We ran r²SCAN+U on the (110) surface of FeAl2O4 (I41/amd) (ending in half a plane of Fe over 2 O) and found that its out-of-plane displacement of outer iron atoms (positive away from the slab centre) is -0.69 angstrom. When the (100) surface of In2AlSb3 (I-4m2) (ending in In2AlSb3 over In2AlSb3) is calculated with r²SCAN+rVV10, the out-of-plane displacement of outer indium atoms (positive away from the slab centre) is -0.53 angstrom and the out-of-plane displacement of outer aluminum atoms (positive away from the slab centre) is -0.55 angstrom. We ran r²SCAN+rVV10 on the (100) surface plane of In$_4$Se$_3$S$_2$ (C2/m) (half a plane of Se termination above In) and found that its out-of-plane displacement of outer selenium atoms (positive away from the slab centre) is -0.13 angstrom. We ran r²SCAN+rVV10 on the (010) surface plane of SnS (Cmcm) (Sn termination above S) and found that its out-of-plane displacement of outer tin atoms (positive away from the slab centre) is 0.00 angstrom. When the (0001) surface plane of Y$_8$C$_3$O (R-3m) (4 Y termination above C$_3$O) is calculated with r²SCAN+rVV10, the out-of-plane displacement of outer yttrium atoms (positive away from the slab centre) is 0.00 angstrom. We ran r²SCAN+rVV10 on the (100) surface plane of Rb$_2$AgCl$_3$ (Pnma) (Rb termination above Cl) and found that its out-of-plane displacement of outer rubidium atoms (positive away from the slab centre) is -0.27 angstrom. We ran r²SCAN+rVV10 on the (001) surface plane of Zr$_2$Te (C2/m) (Zr termination above Te) and found that its out-of-plane displacement of outer zirconium atoms (positive away from the slab centre) is -0.29 angstrom. We ran r2SCAN meta-GGA on the (001) surface plane of Ti$_2$Ir (I4/mmm) (Ti termination above Ir) and found that its out-of-plane displacement of outer titanium atoms (positive away from the slab centre) is -0.06 angstrom. We ran r2SCAN meta-GGA on the (001) surface plane of Cu$_2$ZnSiSe$_2$S$_2$ (C2) (half a plane of Zn termination above Se) and found that its out-of-plane displacement of outer zinc atoms (positive away from the slab centre) is -1.39 angstrom. When the (10-11) surface plane of CoNiSi$_4$ (R-3m) (half a plane of Ni termination above Si) is calculated with r2SCAN meta-GGA, the out-of-plane displacement of outer nickel atoms (positive away from the slab centre) is -0.21 angstrom. When the (100) surface plane of CuCo$_2$S$_4$ (Fd-3m) (half a plane of Cu termination above 2 S) is calculated with r2SCAN meta-GGA, the out-of-plane displacement of outer copper atoms (positive away from the slab centre) is -0.58 angstrom. When the (001) surface plane of Al$_4$TiO$_8$ (C2/m) (O termination above Al) is calculated with r2SCAN meta-GGA, the out-of-plane displacement of outer oxygen atoms (positive away from the slab centre) is -0.10 angstrom. We ran r2SCAN meta-GGA on the (100) surface plane of BaH$_2$TeO$_2$F$_4$ (Pmn2$_1$) (H termination above OF) and found that its out-of-plane displacement of outer hydrogen atoms (positive away from the slab centre) is 0.13 angstrom. We ran r2SCAN meta-GGA on the (101) surface plane of BaY$_2$PtO$_5$ (P4/mbm) (Y termination above O) and found that its out-of-plane displacement of outer yttrium atoms (positive away from the slab centre) is -0.32 angstrom. When the (112) surface plane of ordered Hg$_{0.5}$Zn$_{0.5}$S (P-4m2) (S termination above HgZn) is calculated with r2SCAN meta-GGA, the out-of-plane displacement of outer sulfur atoms (positive away from the slab centre) is 0.12 angstrom. We ran r²SCAN+rVV10 on the (100) surface plane of Ca$_5$Al$_2$Bi$_6$ (Pbam) (Bi termination above Ca (out of CaBi$_2$), Al, Ca, Bi, Ca, Bi, 2 Bi (out of CaBi$_2$) and Ca) and found that its out-of-plane displacement of outer bismuth atoms (positive away from the slab centre) is -0.02 angstrom. When the (100) surface of C9H9ClCuN5 (P-1) (ending in H (out of CNH) over C (out of CH), 2 H (out of C2H3), C2H (out of C2H3), H (out of CH), C, CN (out of CNH) and N) is calculated with r²SCAN+rVV10, the out-of-plane displacement of outer hydrogen atoms (positive away from the slab centre) is -0.41 angstrom. We ran r2SCAN meta-GGA on the (10-11) surface plane of Y$_2$AuAl$_6$Si$_4$ (R-3m) (Y termination above Al) and found that its out-of-plane displacement of outer yttrium atoms (positive away from the slab centre) is -0.34 angstrom. We ran r2SCAN meta-GGA on the (010) surface plane of Gd$_2$WO$_6$ (P2$_1$2$_1$2$_1$) (Gd termination above O) and found that its out-of-plane displacement of outer gadolinium atoms (positive away from the slab centre) is -1.32 angstrom. We ran r²SCAN+U on the (101) surface plane of Ba$_2$InMoO$_6$ (I4/mmm) (half a plane of In termination above BaO$_3$) and found that its out-of-plane displacement of outer indium atoms (positive away from the slab centre) is 0.13 angstrom. We ran r²SCAN+rVV10 on the (010) surface plane of ordered GeTe$_{0.5}$Se$_{0.5}$ (Pm) (half a plane of GeSe termination above GeTe) and found that its out-of-plane displacement of outer germanium atoms (positive away from the slab centre) is -0.14 angstrom and its out-of-plane displacement of outer selenium atoms (positive away from the slab centre) is -0.27 angstrom. When the (001) surface of NaBr·2H2O (P21/c) (ending in Na over H) is calculated with r²SCAN+rVV10, the out-of-plane displacement of outer sodium atoms (positive away from the slab centre) is -1.49 angstrom. When the (010) surface plane of SnSiS$_3$ (P2$_1$/c) (Sn termination above S and S) is calculated with r²SCAN+rVV10, the out-of-plane displacement of outer tin atoms (positive away from the slab centre) is -0.62 angstrom. We ran r2SCAN meta-GGA on the (001) surface plane of Ca$_3$Au (Pnma) (Au termination above Ca) and found that its out-of-plane displacement of outer gold atoms (positive away from the slab centre) is -1.10 angstrom.